Computed values

| crystal | symmetry | system | theory | remark | result |
|---|---|---|---|---|---|
| monoclinic gallium sesquioxide | - | Fe–Zn defect pair (Fe_Ga–Zn_Ga), charge -1, spin 5/2, on the Ga site with 4 O at a mean 1.84 Å and the Ga site with 6 O at a mean 2.00 Å, about C1 symmetry, nucleus: O with 3 Ga at 1.85 to 2.09 Å and 1 Fe at 2.15 Å, 2.15 Å from the atom with the most spin | r²SCAN on HSE06 geometries | - | ¹⁷O quadrupolar coupling constant CQ -2.59 MHz; net spin within the atom's Voronoi cell 0.074 electrons |
| baddeleyite-type hafnium(IV) oxide | - | Al–La defect pair (Al_Hf–La_Hf), charge -1, spin 1/2, about C1 symmetry, nucleus: O with 1 Al at 1.87 Å, 1 O at 2.11 Å, 1 Hf at 2.13 Å and 1 La at 2.47 Å, with the most spin | r²SCAN on HSE06 geometries | this charge is never the stable one | ¹⁷O quadrupolar coupling constant CQ -6.91 MHz; net spin within the atom's Voronoi cell 0.466 electrons |
| alpha-aluminum(III) oxide | #167 | Ga–vacancy defect pair (Ga_Al–V_Al), charge 0, spin 3/2, about C1 symmetry, nucleus: O with 3 Al at 1.85 to 2.06 Å and 1 Ga at 2.05 Å, 2.34 Å from the atom with the most spin | r²SCAN on HSE06 geometries | a state with opposed spins is lower; the ground state is unsure | ¹⁷O quadrupolar coupling constant CQ 3.29 MHz; net spin within the atom's Voronoi cell 0.145 electrons |
| monoclinic zirconium(IV) oxide | - | Ti–vacancy defect pair (Ti_Zr–V_O), charge 0, spin 1, on the O site with 3 Zr at a mean 2.09 Å, about C1 symmetry, nucleus: O with 4 Zr at 2.10 to 2.28 Å, 4.92 Å from the atom with the most spin | hybrid DFT (HSE06) | the sign means little, as η is near 1 | ¹⁷O quadrupolar coupling constant CQ 0.65 MHz; asymmetry parameter of the electric-field-gradient (EFG) tensor 0.91 |
| rutile titanium(IV) oxide | - | Os at the Ti position (Os_Ti), charge +2, spin 1, about C2h symmetry, nucleus: O with 1 Os at 1.90 Å and 2 Ti at 2.07 Å, 1.9 Å from the atom with the most spin, mean of 2 alike | r²SCAN on HSE06 geometries | - | ¹⁷O quadrupolar coupling constant CQ -3.00 MHz; net spin within the atom's Voronoi cell 0.061 electrons |
| MgO (magnesium monoxide) | - | Al–Ti defect pair (Al_Mg–Ti_Mg), charge +1, spin 1, about C2v symmetry, nucleus: O with 5 Mg at 2.05 to 2.11 Å and 1 Ti at 2.17 Å, 2.17 Å from the atom with the most spin, mean of 2 alike | r²SCAN on HSE06 geometries | - | ¹⁷O quadrupolar coupling constant CQ 0.30 MHz; net spin within the atom's Voronoi cell 0.050 electrons |
| ordered Hf₀.₅Zr₀.₅O₂ | #7 | Al–W defect pair (Al_Hf–W_Hf), polar orthorhombic phase, Hf and Zr in alternate (001) planes, charge 0, spin 1/2, about C1 symmetry, nucleus: O with 1 W at 2.04 Å, 2 Zr at 2.15 to 2.34 Å and 1 Hf at 2.31 Å, 2.04 Å from the atom with the most spin | r²SCAN on HSE06 geometries | - | ¹⁷O quadrupolar coupling constant CQ -2.01 MHz; net spin within the atom's Voronoi cell 0.042 electrons |